crystal; functional; hole effective mass along b [m_0]; m_h* (11° from c*) [m_0]; hole effective mass m_h* at 11° from [100] [m_0]
monoclinic NbO(PO4); r2SCAN; 2.6; 4.6; 30